InGaZnO4 (IGZO) [P2/m, no. 10], gallium-site vanadium, cation-ordered structure, lowest-energy configuration for each charge state by HSE06 (remark: not checked against measurements) -> Ω_rel for q = +1 with EF at the valence-band maximum 2.6 Å^3, charge-state +1 relaxation volume, Fermi level pinned to the conduction band edge 6.3 Å^3
the reaction Ir(acac)(CO)2* → Ir(CH3C(O)CC(CH3)O)(CO)2* + H* on Ir(111) precovered with 5.0 O per nm², 1.61 nm² cell, acac: acetylacetonate by rev-vdW-DF2 -> breaking C-H bond distance at the TS 1.50 angstrom, modulus of the imaginary harmonic frequency of the transition structure on a rigid slab 714 cm^-1, net atomic Bader charges summed over the adsorbate in the transition state -0.05 e, change in forward activation energy on including zero-point energy -0.20 eV
monoclinic zirconia, Ar_i center by HSE06 -> nearest-neighbour distance dNN of Ar (neighbour: O), charge +2 2.49 angstrom, nearest-neighbour distance dNN of Ar (neighbour: O), charge 0 2.36 angstrom, nearest-neighbour distance dNN of Ar (neighbour: O), charge -1 2.40 angstrom
quartz (silica) [P3221, no. 154], Sn_Si center, net spin moment: 0 μB for charge 0, 1 μB for charge -1 by HSE06 (remark: the same atoms are lower as another defect) -> mass-weighted structural difference ΔQ = (Σ mi ΔR_i²)^½ between charge states 0 and -1 6.16 amu^½ Å, largest single-atom relaxation between charge states 0 and -1 0.78 angstrom
HfO2 (hafnium oxide) [Pca21, no. 29], oxygen-vacancy-assisted migration of oxygen-site carbon, path: the lowest for long-range travel along one line, charge 0 by PBEsol (remark: a rival form or path lies close; not checked against measurements) -> lowest principal value of the migration dipole tensor, P_saddle − ⟨P_ground⟩ with the ground state averaged over its orientations (positive when it dilates the lattice) -2.8 eV, intermediate principal value of the saddle-point elastic dipole tensor relative to the orientation-averaged ground state (positive = expansive) 9.0 eV, largest principal value of the saddle-point elastic dipole tensor relative to the orientationally averaged ground-state dipole tensor (positive for lattice expansion) 13.8 eV
non-crystalline In–Ga–Zn oxide with [In]:[Ga]:[Zn] = 1:3:6, Ga atom (bonded to 4 O; to 5 O without the defect; 3.63 Å from the defect) at an O vacancy holding two H (charge 0; as two H on metals; the missing O was bonded to 1 Ga and 3 Zn; nearest metals Zn at 2.0 Å, Zn at 2.1 Å, Ga at 2.6 Å, Zn at 2.8 Å and Zn at 3.3 Å) by HSE06 on r²SCAN geometries (remark: such values missed their lab check; a learned potential made the glass; the sign means little, as η is near 1) -> C_Q (e²qQ/h) of ⁷¹Ga 10.2 MHz
[Co(C2H4O7P2)(H2O)4]²⁻ dissolved in water, octahedral, quartet, ligand bound by 2 phosphoryl O, protonated at alcohol O; ligand, in any protonation state: 1-hydroxyethane-1,1-diphosphonate by ωB97M-V/SMD//B3LYP-D4 with 12 explicit outer waters -> total IAO charge on the outer water molecules -0.67 e
Pt_Co in FM Co(0001) (site depth 1.9 Å) by RPBE on rescaled rev-vdW-DF2 geometries (remark: the same calculation in rev-vdW-DF2 missed its lab check on pure metals) -> E_sub (Pt from Pt(s), Co to FM Co(s)) -0.04 eV, energy of the impurity at this site relative to the same kind of site 4.0 Å deep (negative means more stable here) 0.15 eV
otherwise clean GaAs(111)A-2×2, reaction AsH3(g) + CH3* → AsH2* + CH4(g) (exchange with a surface group; the molecule's H atom bonds to the surface group's C atom, and the rest of the molecule stays on the surface) at a surface Ga atom, a neighbouring As bears H, 1.66 nm² cell by r²SCAN+rVV10 (remark: not checked against measurements) -> surface reaction barrier from the adsorbed reactant, E_act 0.99 eV, transition state energy with respect to the isolated reactants 0.49 eV, ΔE‡_rev (adsorbed products) 1.59 eV
gaseous TaF5(AsH3), name: (arsine)pentafluorotantalum by ωB97M-V without VV10//ωB97X-D3(BJ) -> total dipole moment 4.19 D
gaseous MnCl(CO)2, name: dicarbonylchloromanganese by binary-encounter-Bethe (BEB) theory on Hartree-Fock orbitals with an ωB97M-V threshold (remark: not checked against measurements; Hartree-Fock's electronic state may differ from DFT's) -> total ionization cross section at an incident electron energy of 8 eV 0.0558 Å², total ionization cross section at an incident electron energy of 10 eV 0.284 Å², total ionization cross section at an incident electron energy of 12 eV 0.593 Å², total ionization cross section at an incident electron energy of 15 eV 1.68 Å², total ionization cross section at an incident electron energy of 20 eV 3.55 Å², total ionization cross section at an incident electron energy of 30 eV 6.90 Å²
gas-phase reaction Ti(NH2)2(NMe2)2 → Ti(NH2)2(NMe2) + NMe2 by ωB97M(2)//PBE0-D3(BJ) (remark: not checked against measurements) -> bond strength as the dissociation enthalpy at T = 298 K 327.6 kJ mol⁻¹
AlMe3 adsorbed on bare hexagonal La2O3(0001), undissociated, 0.83 molecules/nm² by rev-vdW-DF2//r²SCAN+rVV10 (remark: not checked against measurements) -> Ead with ½ E(Al2Me6) as the gas-phase reference -1.71 eV
interstitial Ir in organosilicate glass (SiCOH) with a CH3/Si ratio of 2/3, q = +2, midgap Fermi level, mean over the most stable site in each supercell by r²SCAN+rVV10 on r²SCAN geometries (remark: not checked against measurements; the glass is a bond-switching model) -> insertion energy relative to bulk Ir 7.90 eV, solution energy relative to a free Ir atom 0.33 eV
•Si≡O3 defect near the interface of SiO2 on Si-strained Si0.75Ge0.25(001), 3.6 Å into the amorphous SiO2 from interface 2, total charge +1, reaction: Si-H + H on an anion → bare Si + H2 by HISS (remark: one path at one site in one model; the same calculation in HSE06 missed its lab check) -> energy of the initial structure minus the summed energies of a lone neutral dangling bond, a gas-phase H2 molecule and a hole at the Si0.75Ge0.25 VB maximum -0.69 eV, E_saddle w.r.t. isolated dangling bond (q = 0) + H2(g) + hole at the Si0.75Ge0.25 VB edge 0.15 eV, energy of the final state with respect to the bare neutral dangling bond, a free H2 molecule and a hole at the Si0.75Ge0.25 valence band maximum -0.28 eV
bare Si(100) slab with p(2×2) dimer buckling, Si atom (in Cl3Si; bonded to 3 Cl, and to Si of the surface) of reacted SiCl4 (split into Cl3Si (on Si) and Cl (on Si)), adsorbed at an areal density of 0.85/nm² by r²SCAN ΔSCF on r²SCAN+rVV10 geometries (remark: not checked against measurements; other products may be lower) -> Si 2p3/2 binding energy shift relative to Si bonded to 4 Cl in gas-phase SiCl4 -2.83 eV, initial-state term of ΔEB(Si 2p3/2) relative to Si attached to 4 Cl in SiCl4 gas -0.78 eV, Si 2p3/2 BE shift due to final-state effects, referenced to Si with 4 bonded Cl neighbors in SiCl4 vapor -2.05 eV